Calculated properties

Crystal	Symmetry	Functional	Remark	DOS near EF (about ±0.2 eV) [states/eV per atom]
In₃Ag	No. 123	PBEsol+D3(BJ)	doubtful	0.349